crystal & system & functional & remark & ionization potential (IP) [eV] \\
\hline
Ga₂InSe₂Te & sheet, uniaxial strain εyy = +2%, y in-plane and ⊥ shortest lattice vector & SCAN & doubtful & 5.43 \\
Hf3TiS8 & sheet, -1.5% biaxial strain in its plane & HISS & - & 7.14 \\
ordered PbS₀.₅Se₀.₅ & sheet, isotropic in-plane strain of -1.6% & GGA-PBEsol & doubtful & 4.11 \\
Ag2BrI & sheet & r²SCAN & doubtful & 6.33 \\